DFT (r2SCAN) run on Br6KV in C2/c finished: E_form = -1.06 eV atom⁻¹
vdW-DF-cx run on ordered Hg0.5Zn0.5I2 in I-4 finished: E_form = -0.39 eV atom⁻¹
DFT (r2SCAN) run on HNbO5Ti in Pnma finished: E_form = -2.69 eV atom⁻¹
r2SCAN+rVV10 run on KP3Rb in Fmmm finished: E_form = -0.56 eV atom⁻¹
DFT (r2SCAN) run on Li2ZrN2 in P-3m1 finished: E_form = -1.31 eV atom⁻¹
r2SCAN+rVV10 run on Ag2MnS4Zr in Pm finished: E_form = -0.97 eV atom⁻¹
HSE06+D3 run on ordered InAs0.5P0.5 in P3m1 finished: E_form = -0.28 eV atom⁻¹
DFT (r2SCAN) run on La2AgSBr5 in Cm finished: E_form = -1.93 eV atom⁻¹
DFT (r2SCAN) run on Ga3O3(BO3) in P63/m finished: E_form = -2.18 eV atom⁻¹
r2SCAN+rVV10 run on Ni2TaTe2 in C2/m finished: E_form = -0.03 eV atom⁻¹
r2SCAN+rVV10 run on CuI3Tl2 in Cmcm, spin-restricted finished: E_form = -0.51 eV atom⁻¹
DFT (r2SCAN) run on CaGaHSi in P3m1 finished: E_form = -0.46 eV atom⁻¹
DFT (r2SCAN) run on Zn2ScNbO6 in R3 finished: E_form = -2.62 eV atom⁻¹
DFT (r2SCAN) run on NaRhPbH6 in F-43m finished: E_form = -0.15 eV atom⁻¹
r2SCAN+D4 run on ClSeY in P21/m finished: E_form = -2.33 eV atom⁻¹
HSE06+D3 run on I2Pb2Te in R-3m finished: E_form = -0.57 eV atom⁻¹
DFT (r2SCAN) run on KLuMo2O8 in P-3m1 finished: E_form = -2.60 eV atom⁻¹
r2SCAN+rVV10 run on Ag2FeGaTe4 in P-4m2 finished: E_form = -0.14 eV atom⁻¹
r2SCAN+rVV10 run on BaMg2PbSn in P4/nmm finished: E_form = -0.54 eV atom⁻¹
DFT (PBEsol) run on SrRh2GeSi in I4mm finished: E_form = -0.89 eV atom⁻¹
DFT (r2SCAN) run on Zn4O(BO3)2 in P1 finished: E_form = -1.96 eV atom⁻¹
DFT (r2SCAN) run on NaNbO5Si in Cc finished: E_form = -2.86 eV atom⁻¹
DFT (r2SCAN) run on NaPo6Te2 in P-3m1 finished: E_form = -0.12 eV atom⁻¹
r2SCAN+rVV10 run on β-BiKP2Se6 finished: E_form = -0.49 eV atom⁻¹
DFT (PBE) run on Li2PdAg in I4/mmm finished: E_form = -0.35 eV atom⁻¹
hybrid DFT (HSE06) run on BiCaLi in Pnma finished: E_form = -0.93 eV atom⁻¹
DFT (r2SCAN) run on NaSrAs in P-62m finished: E_form = -1.07 eV atom⁻¹
r2SCAN+rVV10 run on PdSeO3 in P21/m finished: E_form = -0.70 eV atom⁻¹
DFT (r2SCAN) run on CaO6P2 in P1 finished: E_form = -2.65 eV atom⁻¹ [expt.: CaO6P2 (amorphous): formation enthalpy -587 kcal/mol (298 K)]
DFT (r2SCAN) run on CsIn3O5 in Pmmm finished: E_form = -1.72 eV atom⁻¹
r2SCAN+rVV10 run on Au2BiP2 in C2/m finished: E_form = -0.09 eV atom⁻¹
DFT (r2SCAN) run on CoH6Ir in R-3, spin-restricted finished: E_form = 0.20 eV atom⁻¹